ZnSc₂(SeO₃)₄ [Pc, No. 7] was studied in r²SCAN, where its energy separation between the two highest valence bands equals 0.00 eV.

Within r2SCAN+U, Sr₃Ni₂O₅ [Immm, No. 71] is found to have an energy separation between the two highest valence bands of 0.01 eV.